Computed values

When a Sn dopant on a Ti site in AlB2-type TiB2 (site fraction 1/8) is calculated with BLYP, the electronic DOS in a window of about ±0.4 eV centered on the Fermi energy is 0.197 states/eV per atom. We ran r²SCAN+SOC on Pd substituting for Au in BaAuSn3 [I4mm] (1 in 5) and found that its electronic DOS in a window of about ±0.4 eV centered on the Fermi energy is 0.289 states/eV per atom. When an Ag dopant on an Au site (next to 2 Ni and 6 Sn) in Ni2Au3CuSn6 [P-31m, #162] (site fraction 1/9) is calculated with r²SCAN+SOC, the electronic DOS in a window of about ±0.4 eV centered on the Fermi energy is 0.386 states/eV per atom. When a neutral Te-on-Se antisite (site 2 of 4) in HfZrSe2Te2 [P3m1] (48-atom cell) is calculated with HSE06+D3(BJ), the electronic DOS in a window of about ±0.4 eV centered on the Fermi energy is 0.132 states/eV per atom. We ran HISS on Na substituting for Mn (next to 3 Al and 9 Mn) in gamma2-Mn5Al8 [R3m] (1 in 10) and found that its electronic DOS in a window of about ±0.4 eV centered on the Fermi energy is 0.385 states/eV per atom, its spin polarisation of the electronic states near the Fermi level is -21.45 % and its maximum spin magnetic moment on a single atom is 4.250 Bohr magnetons. We ran DFT (r2SCAN) on a Pd dopant on a Co site in CoNi2Cu2 [P-3m1, #164] (site fraction 1/7) and found that its electronic DOS in a window of about ±0.4 eV centered on the Fermi energy is 0.777 states/eV per atom, its spin polarisation of the electronic states near the Fermi level is -61.94 %, its total magnetization of the cell is 20.91 Bohr magnetons and its maximum spin magnetic moment on a single atom is 2.022 Bohr magnetons. When neutral interstitial C in ScZr4Se8 [R-3m, #166] (cell size N_atoms = 26) is calculated with DFT-PBEsol, the electronic DOS in a window of about ±0.4 eV centered on the Fermi energy is 0.331 states/eV per atom. When the neutral Ga vacancy (next to 2 Ga) in Ca3Ga3Si [P-1, #2] (cell size N_atoms = 28) is calculated with hybrid DFT (HSE06), the electronic DOS in a window of about ±0.4 eV centered on the Fermi energy is 0.405 states/eV per atom. When Br substituting for Te in Zr6RuTe2 [P31m] (1 in 6) is calculated with hybrid DFT (HSE06), the electronic DOS in a window of about ±0.4 eV centered on the Fermi energy is 0.553 states/eV per atom. We ran hybrid DFT (HSE06) on a neutral Al antisite on the Ir site in LaIr2Al3 [P6/mmm, #191] (cell size N_atoms = 36) and found that its electronic DOS in a window of about ±0.4 eV centered on the Fermi energy is 0.430 states/eV per atom. When CuAu-I-type PtMn is calculated with hybrid DFT (HSE06) (remark: not the ground state), the electronic DOS in a window of about ±0.4 eV centered on the Fermi energy is 0.221 states/eV per atom, the spin polarisation of the electronic states near the Fermi level is -14.29 % and the maximum spin magnetic moment on a single atom is 4.285 Bohr magnetons. Measurements on it find an ordered moment of 4.3 μB (for Mn, atomically ordered). When Cu4Au4In [Cm] is calculated with BLYP, the electronic DOS in a window of about ±0.4 eV centered on the Fermi energy is 0.279 states/eV per atom. We ran DFT (r2SCAN) on a neutral In vacancy in ScCu9In2 [C2/m] (36-atom cell) and found that its electronic DOS in a window of about ±0.4 eV centered on the Fermi energy is 0.443 states/eV per atom. We ran DFT-PBEsol on Co3Cu5 [Fmmm, #69] and found that its electronic DOS in a window of about ±0.4 eV centered on the Fermi energy is 0.959 states/eV per atom, its spin polarisation of the electronic states near the Fermi level is -64.89 % and its maximum spin magnetic moment on a single atom is 1.562 Bohr magnetons. We ran OFR2 on W5Mo3 [R32, #155] and found that its electronic DOS in a window of about ±0.4 eV centered on the Fermi energy is 0.507 states/eV per atom. We ran TASK on a Cd dopant on a Tl site in PdAgTl2Cl6 [I4/m, #87] (site fraction 1/6) and found that its electronic DOS in a window of about ±0.4 eV centered on the Fermi energy is 0.226 states/eV per atom.